{"compound": "bare Ru(0001) versus bare amorphous Al2O3", "system": "initial uptake of tricarbonyl(2,3-dimethylbutadiene)ruthenium with no inhibitor, precursor at 10 Pa", "method": "transition-state theory on rev-vdW-DF2//r2SCAN+rVV10 (no better than guessing on published processes)", "remark": "this method missed its lab check on sticking probabilities; first steps on ideal surfaces, not a film's selectivity; one patch of a glass that a learned potential made; the limits are for a further step that takes 1 s or no time; this approach missed its lab check on selectivity; uptake on Ru(0001) may be too high", "lower limit of the decimal logarithm of the uptake rate on Ru(0001) relative to that on bare Al2O3 at 150 °C": 0.7, "lower limit of the decimal logarithm of the uptake rate on Ru(0001) relative to that on bare Al2O3 at 250 °C": 1.8, "lower limit of the decimal logarithm of the uptake rate on Ru(0001) relative to that on bare Al2O3 at 350 °C": 2.5, "upper limit of log10 of the uptake rate on Ru(0001) over that on bare Al2O3 at 150 °C": 7.7, "upper limit of log10 of the uptake rate on Ru(0001) over that on bare Al2O3 at 250 °C": 7.3, "upper limit of log10 of the uptake rate on Ru(0001) over that on bare Al2O3 at 350 °C": 7.1}